| Crystal | Case | Theory | Remark | Result |
|---|---|---|---|---|
| amorphous Ga-Zn oxide (Ga:Zn = 5:1) | O atom (neighbours Ga at 1.87 Å (which has 4 O), Ga at 1.92 Å (4 O), Ga at 1.92 Å (4 O); 2.08 Å from the defect) at an O vacancy (charge +2; the missing O was bonded to 4 Ga; nearest metals Ga at 2.0 Å, Ga at 2.1 Å, Ga at 2.3 Å, Ga at 2.4 Å and Ga at 3.6 Å), 1 eV broadening, energy scale calibrated to ZnO's measured peak | r²SCAN with a full core hole | such values missed their lab check; a learned potential made the glass | oxygen K-edge XAS onset (0.25 Mb cross-section threshold) 533.04 eV; O K-edge XAS centroid (528–548 eV) 538.51 eV; E_peak of the O K-edge absorption (single peak) 534.8 eV |
| a-Ga-Zn-O (cation ratio Ga:Zn = 1:1) | O atom (neighbours Ga at 1.83 Å (which has 4 O), Zn at 1.89 Å (4 O), Ga at 1.90 Å (5 O)), quenched sample no. 4, free of defects, convolved with a 1 eV broadening function, energies calibrated on the observed peak of ZnO | r²SCAN with half a core hole | such values missed their lab check; a learned potential made the glass | oxygen K-edge XAS onset (0.25 Mb cross-section threshold) 532.48 eV; O K-edge XAS centroid (528–548 eV) 539.47 eV; E_peak (O K-edge XAS, peak 1 of 5) 534.5 eV; O K-edge XAS peak position (peak 2 of 5) 536.4 eV; O K-edge XAS peak energy E_peak (3rd of 5) 538.3 eV; oxygen K-edge absorption peak energy (4th of 5 peaks) 541.1 eV |